Calculated properties

## Al2Ga5N4As3 (Imm2)
GAM results
calculated band gap: 0.00 eV

## tetragonal LaFeO3 (P4mm, No. 99)
MGGAC results
calculated band gap: 1.95 eV

## rhombohedral Ga4B3As7 (R3m, No. 160), (0001) biaxial strain, ε = -1%
HSE results
calculated band gap: 1.11 eV

## monoclinic C8H18N2Te4 (C2/m, No. 12), +1.5% biaxial strain in (100), no Poisson relaxation
revTPSS results
calculated band gap: 0.90 eV

## monoclinic Cr2HfZr2S8 (C2/m, No. 12)
HSE03 results
calculated band gap: 0.00 eV

## cubic NaBaTiBiO6 (F-43m, No. 216), (001) biaxial strain, ε = +1%
DFT-LDA results
calculated band gap: 0.82 eV

## trigonal VMo2Se6 (P-31m, No. 162)
HSE results
calculated band gap: 0.00 eV

## monoclinic TiSeS4 (P2/m, No. 10), constrained to the ZrSeS4 lattice
DD-RSH-CAM results
calculated band gap: 0.93 eV